Computed values

Formula; Case; Functional; Remark; net Bader charge on the Si atom involved in the reaction at the transition state [e]; net Bader charge on the O atom involved in the reaction at the transition state [e]; net Bader charge on the F atom involved in the reaction at the transition state [e]; net Bader charge on the N atom involved in the reaction at the transition state [e]
amorphous SiO2 surface bearing 1.4 free OH groups per square nanometer; etch step (*O)3SiF + HF(g) + NH3(g) → (*O)2SiF2 + *OH + NH3(g) (HF breaking the Si-O back bond, with NH3 as the proton's relay), central Si with r(Si–F) = 1.58 Å and r(Si–O) = 1.62, 1.64, 1.66 Å before reaction, scissile bond 1.66 Å, A_cell = 1.45 nm²; r2SCAN+rVV10; "one patch of a glass that a learned potential made; one site of one small amorphous model; the saddle covers only a later part of the step; the surface is metastable, as it has a lower form; charges from the smooth valence density"; 3.26; -1.54; -0.86; -1.30